Computed values

| Compound | Symmetry | System | Theory | Remark | Result |
|---|---|---|---|---|---|
| Ni6La6P16S | R3m | (02-21) surface plane, without spin polarization | DFT (r2SCAN) | - | surface energy σ 1.06 J/m² |
| Be38Pt9HfLu2Li4 | Imm2 | - | DFT (r2SCAN) | - | net magnetization 0.00 Bohr magnetons per atom |
| Ga6LiGe | R-3m | without spin polarization | r²SCAN+rVV10 | - | computed E_g 0.09 eV |
| Cs4GeTe4 | P-43n | (110) surface plane | r²SCAN+rVV10 | - | surface energy σ 0.34 J/m² |
| CrAl7Be4O16 | Pm | - | HSE06, on the structure from r²SCAN+U, of the electrons alone, at long wavelengths | - | index of refraction (n) 1.773; double refraction 0.015 |
| MgCl2 | Fd-3m | temperature: 300, grain: 20 | Boltzmann equation in PET-MAD, on a structure that the potential relaxed and DFT didn't | - | mean LTC in 20 nm grains at 300 K from Boltzmann transport calculations using a machine-learned force field 1.77 W m-1 K-1 |
| Ni2GeSb | P-6m2 | - | DFT (PBEsol) | - | crystallographic density D_x 8.50 g/cc; decomposition energy (negative if stable) 40 meV/atom; DOS at E_F 0.56 per eV per atom |
| SnBaAs2 | I-42d | - | r²SCAN+rVV10 | - | volume per atom 31.1 Å³/atom |
| SnAgSbSe3 | P3m1 | - | r²SCAN+rVV10 | - | bulk modulus 57 GPa |
| Y5C18P4 | P321 | - | r²SCAN+rVV10 | - | computed E_g 0.00 eV |
| Ta3O2 | P4/mmm | (221) surface plane | DFT (r2SCAN) | - | surface energy σ 1.98 J/m² |
| Ti5Cr4GeO18 | P1 | - | r²SCANh | the magnetic order is undecided | largest atomic magnetic moment 2.40 Bohr magnetons; magnetization 0.25 T; energetic preference for ferromagnetism over the lowest-lying alternative ordering -8 meV per magnetic atom |
| SrMgIr2O6 | P-31m | - | DFT (r2SCAN) | - | largest atomic magnetic moment 0.50 Bohr magnetons; magnetization 0.00 T; energetic preference for ferromagnetism over the lowest-lying alternative ordering -7 meV per magnetic atom |
| MgSi16O32 | P2/m | - | HSE06, without spin-orbit coupling | - | computed photodiode E_g 3.25 eV |
| CdAlAsTe | R3m | - | hybrid DFT (HSE06) | - | computed E_g 1.09 eV |
| V2TiO7 | Cmmm | - | r²SCAN+U | - | volume per atom 14.7 Å³/atom |
| KAcS2 | P63/mmc | (0001) surface, another cut | r²SCAN+rVV10 | may be polar | surface energy σ 1.17 J/m² |
| Ti4ScC4O | P4_2/m | (120) surface plane | DFT (r2SCAN) | - | surface energy σ 1.63 J/m² |
| TaW | Fd-3m | - | DFT (r2SCAN) | - | net magnetization 0.00 Bohr magnetons per atom |
| KCsCl | R3m | - | DFT (PBEsol) | - | room-temperature resistivity 21.5 μΩ-cm |
| Mo2TaS6 | P6_3/mcm | - | DFT (r2SCAN) | - | net magnetization 0.00 Bohr magnetons per atom |
| HfPbS3 | R3c | - | G0W0 with spin-orbit coupling | - | computed E_g 2.05 eV |
| W3Nb | R-3m | (01-15) surface plane | DFT (r2SCAN) | - | surface energy σ 3.49 J/m² |
| AlSi7C7N | R3m | - | hybrid DFT (HSE06) | - | crystallographic density D_x 3.24 g/cc; decomposition energy (negative if stable) 80 meV/atom |
| lepidocrocite-type VO2H | Cmc2_1 | (010) surface plane | r²SCAN+rVV10 | - | ionisation energy 3.60 eV |
| AuSbTe | C2/c | temperature: 600, bands: hse06, carriers: electrons, doping: 19 | perturbation theory (r²SCAN) | - | ε_inf specified in the AMSET settings 36.9 |
| In2Ba3TlO3 | Pmma | - | DFT (r2SCAN) | - | enthalpy of formation -1.76 eV per atom |
| HfNb4O8 | Cmce | - | r²SCANh | - | net magnetization 0.00 Bohr magnetons per atom |
| ReP3 | Pnma | - | r²SCAN with the gap of HSE06, with independent particles | - | imaginary refractive index k of the film at 193 nm 3.21; 193 nm refractive index (RI) of the film 2.20 |
| GaHgF5 | C2/c | - | DFT (r2SCAN) | - | enthalpy of formation -2.32 eV per atom |
| Mg2ScLaLi2Sb4 | P-3m1 | temperature: 300, bands: hse06, doping: 20 | Boltzmann transport at a constant relaxation time (r²SCAN's bands fitted to HSE06's, with spin-orbit coupling) | - | CRTA Seebeck coefficient α at a p-type carrier density of 10²⁰ cm⁻³ and 300 K 51 μV/K; hole conductivity effective mass m*_c (p = 10²⁰ cm⁻³, T = 300 K) 0.45 mₑ; Fermi surface complexity factor at 300 K for a hole concentration of 10²⁰ cm⁻³ 0.8 |
| SnPt4Ge3Te4 | R3 | temperature: 300, bands: hse06, carriers: holes, doping: 19 | phonons at Γ and the response to a field (r²SCAN+rVV10) | - | static permittivity entered in the AMSET transport calculation 33.7; ħω_po 22 meV |